Y2PdPt (Fm-3m) by r2SCAN, from the optical spectrum → conduction-electron plasma energy 6.05 eV
Ba2CaLaSb3 (Cc) by r2SCAN+rVV10 → theoretical density 5.38 g cm⁻³, energy relative to the most stable decomposition products 25 meV atom⁻¹, atomisation energy per atom 4.10 eV atom⁻¹
tetragonal sodium lithium aluminum arsenide NaLi<sub>2</sub>AlAs<sub>2</sub> (I-42d, No. 122) by DFT (r2SCAN) → enthalpy of formation -0.73 eV atom⁻¹
rhombohedral thorium cobalt hydride ThCoH<sub>5</sub> (R32, No. 155) by DFT (r2SCAN) → mean atomic volume 8.8 Å^3/atom
tetragonal GaRb<sub>2</sub>BrF<sub>4</sub> (P4/mmm, No. 123) by r2SCAN+rVV10 → enthalpy of formation -2.78 eV atom⁻¹
cubic aluminum silicide Al<sub>7</sub>Si (Fm-3m, No. 225) by DFT (r2SCAN) → enthalpy of formation 0.08 eV atom⁻¹
cubic yttrium silver sulfide YAgS<sub>2</sub> (Fd-3m, No. 227) by DFT (r2SCAN) → low-frequency dielectric constant 33.8
TiO<sub>2</sub>-II by DFT (r2SCAN) → shear modulus 94 GPa, tensile modulus 247 GPa [expt.: TiO2 (rutile, P42/mnm): shear modulus = 110 GPa (298 K), Young's modulus = 282 GPa (polycrystal, 298 K)]
trigonal Cd<sub>5</sub>Te<sub>4</sub>I<sub>2</sub> (P-3m1, No. 164) by optB86b-vdW → mean atomic volume 36.3 Å^3/atom
tetragonal potassium manganese gold arsenide KMn<sub>2</sub>AuAs<sub>2</sub> (I4mm, No. 107) by r2SCAN+rVV10 → net magnetization 0.00 μB per atom
orthorhombic lithium magnesium gallium arsenide LiMgGaAs<sub>2</sub> (Fdd2, No. 43) by r2SCAN+rVV10 → net magnetization 0.00 μB per atom
LiAlF4 (C2221) by DFT (r2SCAN) → mean atomic volume 10.8 Å^3/atom
(AsI3)(PI3) (P3) by r2SCAN+rVV10, at 0 K, by one route → spontaneous polarization 49.1 μC/cm²
orthorhombic magnesium ruthenium hydride Mg<sub>2</sub>RuH<sub>4</sub> (Cmcm, No. 63) by r2SCAN+rVV10 → net magnetization 0.00 μB per atom
tetragonal lithium telluride LiTe<sub>3</sub> (I4/mmm, No. 139) by r2SCAN+rVV10 → net magnetization 0.00 μB per atom
tetragonal MgPd<sub>2</sub>Sn<sub>2</sub> intermetallic (P-4m2, No. 115) by DFT (r2SCAN) → mean atomic volume 23.5 Å^3/atom
orthorhombic potassium barium vanadium oxide KBaVO<sub>4</sub> (Pnma, No. 62) by r2SCAN, of the electrons alone, at long wavelengths → index of refraction (n) 1.787, optical birefringence 0.039
tetragonal lithium tin fluoride LiSnF<sub>3</sub> (P4/nmm, No. 129) by a learned potential, on a structure that the potential relaxed and DFT didn't → V<sub>MLIP</sub> (MLIP-relaxed geometry, not DFT-relaxed) 14.05 Å^3/atom, formation energy from a machine-learning potential on its own relaxed structure without DFT relaxation -2.696 eV atom⁻¹, MLP-predicted formation energy with respect to competing phases for a structure relaxed by the MLP only, without DFT 13 meV atom⁻¹
Pt4Al4Si3 (P-43m) by DFT (r2SCAN) → mean atomic volume 17.7 Å^3/atom
orthorhombic cesium palladium sulfide Cs<sub>2</sub>Pd<sub>3</sub>S<sub>4</sub> (Fmmm, No. 69) by an independent-particle absorption spectrum (r2SCAN+rVV10, shifted to HSE06's gap) → birefringence (λ = 589 nm) 0.090, RI at 589 nm 2.79, calculated blueshift of the optical absorption onset from the electronic band gap 0.14 eV
trigonal Pt<sub>3</sub>CdIn<sub>5</sub> intermetallic (P3m1, No. 156) by DFT (r2SCAN) → mean atomic volume 21.9 Å^3/atom
HgAl2Te4 (P-42m) by r2SCAN+rVV10 → net magnetization 0.00 μB per atom
cubic ThBi intermetallic (Fm-3m, No. 225) by anisotropic Eliashberg theory in PBEsol → T<sub>c</sub> obtained by solving the anisotropic Eliashberg equations 0.1 K
rhombohedral lithium tin chloride LiSnCl<sub>3</sub> (R3c, No. 161) by r2SCAN+rVV10 → shear modulus 7.2 GPa, tensile modulus 18.9 GPa